Q: What does rev-vdW-DF2 give for COOH adsorbed on Ru(0001) precovered with 1.9 (Cp) per nm² (1.59 nm² cell) (remark: this method missed its lab check on clean surfaces)?
A: The ΔE<sub>f</sub> (vs. H<sub>2</sub>O(g), CH<sub>4</sub>(g), H<sub>2</sub>(g)) is 0.92 eV.

Task: estimate the DD-PBE0 result for F_i in amorphous InGaZnO<sub>4</sub> with a low mass density of 5.53 g/cm³ (fluoride site at q = -1, bond lengths F–Zn 2.01 Å and F–In 2.06 Å, E<sub>F</sub> at the CBM, referenced to ½F<sub>2</sub>) (remark: a learned potential made the glass; not checked against measurements; one site in one model).
Answer: charged-state formation energy (q = -1) -4.38 eV

Task: estimate the r2SCAN+rVV10//rev-vdW-DF2 result for CHCHCHCH(CH)O on the (111) surface of molybdenum (remark: the same calculation in rev-vdW-DF2 missed its lab check).
Answer: ΔE<sub>f</sub> (vs. CH<sub>4</sub>(g), H<sub>2</sub>O(g), H<sub>2</sub>(g)) 4.01 eV